DFT results

compound & case & theory & remark & E$_{sol}$ vs. Y$_{2}$O$_{3}$ (bixbyite, consumed) and HfO$_{2}$ (monoclinic, released) [eV per Y] \\
\hline
substrate-free HfO$_{2}$ film 6 cation layers thick, cut parallel to the ($\bar{1}$11) plane of the monoclinic P21/c crystal & 2 H$_{2}$O on each face, 2 Y_Hf + 1 V_O per 44 Å² cell, dopants mid-film & one-shot HSE06 on r²SCAN+rVV10 orbitals and geometries & not checked against measurements & 0.786 \\